[r2SCAN+D3] Ta2K3AsS11 (space group Cc): lattice constant a = 14.305 Å, lattice constant b = 12.388 Å, lattice constant c = 9.482 Å, cell angle β = 100.37 degrees